Computed values

| compound | case | functional | remark | apparent reaction barrier measured from the isolated neutral dangling bond and gaseous NH₃ [eV] |
|---|---|---|---|---|
| a Si dangling bond (backed by three Si) near the interface of SiO2 on Si0.75Ge0.25(001) strained to Si | 0.8 Å into the Si0.75Ge0.25 from interface 2, total charge 0, reaction: Si• + NH3 → Si-NH2 + H | r2SCAN+rVV10 | one path at one site in one model; the bonds that change differ from those named; the released atom ends up bonded, not free; not checked against measurements | 0.92 |
| Si₂N₂O/Si(001) | Si dangling bond (backed by three Si, a centre of the Pb family) near the interface, 0.8 Å into the Si from interface 1, total charge 0, reaction: Si• + NH3 → Si-NH2 + H | r2SCAN+rVV10 | one path at one site in one model; the released atom ends up bonded, not free; the bonds that change differ from those named; not checked against measurements | 1.06 |
| SiO₂/Si(110) | Si dangling bond (backed by three Si, a centre of the Pb family) near the interface, 0.9 Å into the Si from interface 1, total charge 0, reaction: Si• + NH3 → Si-NH2 + H | HISS | one path at one site in one model; the released atom ends up bonded, not free; an end point may not be fully relaxed; more than one step, with one saddle converged; not checked against measurements | 1.33 |
| •Si≡Si3 defect near the HfO₂/Si(001) interface | 0.7 Å into the Si from interface 2, the lower (001) face of Si against HfO2, total charge 0, reaction: Si• + NH3 → Si-NH2 + H | HISS | one path at one site in one model; the released atom ends up bonded, not free; more than one step, with one saddle converged; not checked against measurements | 0.53 |